Simulation summary

HfIr2In (space group I4/mmm), (100) surface, 8.6 Å film by GGA-PBEsol → E_vac − E_F 4.36 eV
PdCu3, (100) film, about 7 Å thick, with Li for the outermost Cu by GGA-PBEsol → E_vac − E_F 3.62 eV
PtAcI, neutral missing actinium atom in a sheet, 24-atom simulation cell by r2SCAN+rVV10 (remark: doubtful) → E_vac − E_F 4.83 eV
CrGeO4(110) slab (space group #109), 6.6 Å thick film by BEEF-vdW → E_vac − E_F 6.94 eV
LaAlGe2 (space group Cmcm), (001) surface, 7.1 Å film by HSE → E_vac − E_F 3.48 eV
ZrPd2Si2 (space group Cmc21), (010) surface, 22.4 Å film by r2SCAN+D3(BJ)-ATM+SOC → E_vac − E_F 4.36 eV
Pd5V2(110) slab (space group #15), 8.7 Å thick film by r²SCAN → E_vac − E_F 4.47 eV
SnIn2(001) slab (space group #12), 6.5 Å thick film by r²SCAN → E_vac − E_F 4.23 eV
TiMnRuAl (space group F-43m), (110) surface, 8.4 Å film by MS-B86bl (remark: doubtful) → E_vac − E_F 4.48 eV
Al5Cu4Rh, (110) film, ~9 Å thick ({310} of the parent cubic lattice), outermost Cu replaced by Ag by WC → E_vac − E_F 4.21 eV
BaCa (space group P4/nmm), (100) surface, 9.3 Å film by GGA-PBEsol → E_vac − E_F 2.55 eV
Au6RhZr2(001) slab (space group #12), 12.5 Å thick film by GGA-PBEsol → E_vac − E_F 4.71 eV
Sn2V4Nb3(11-20) slab (space group #164), 9.0 Å thick film by r²SCAN → E_vac − E_F 4.26 eV
TaNb2Mo3 (space group Cmmm), (010) surface, 4.6 Å film by HISS+SOC → E_vac − E_F 4.73 eV
CuPdCa3(010) slab (space group #11), 8.3 Å thick film by r2SCAN+SOC → E_vac − E_F 2.93 eV
Co3FeGe(001) slab (space group #63), 7.9 Å thick film by MS-B86bl → E_vac − E_F 4.48 eV
AuAsTe(001) slab (space group #12), 19.7 Å thick film by r²SCAN → E_vac − E_F 4.52 eV
Au2PdHf(001) slab (space group #59), 5.0 Å thick film by HSE (remark: doubtful) → E_vac − E_F 4.57 eV
Ga3PdSc2(10-10) slab (space group #194), 9.1 Å thick film by SOGGA → E_vac − E_F 3.43 eV
strontium hexaboride(110) slab (space group #221), 8.9 Å thick film by PBEsol+D3(BJ) → E_vac − E_F 4.86 eV [observed: SrB6 (Pm-3m): work function 2.67 eV (thermionic emission)]
Pd2RhV2(001) slab (space group #139), 9.4 Å thick film by HSE → E_vac − E_F 4.35 eV
NbTa2Hf2C5(110) slab (space group #139), 9.0 Å thick film by r2SCAN+D3(BJ)-ATM → E_vac − E_F 3.39 eV
Al3Mn4, (001) film, roughly 10 Å in thickness, corresponding to a {100} face of the cubic parent by r²SCAN → E_vac − E_F 3.59 eV
VMn2Co (space group Fm-3m), (110) surface, 6.0 Å film by r²SCAN (remark: doubtful) → E_vac − E_F 4.53 eV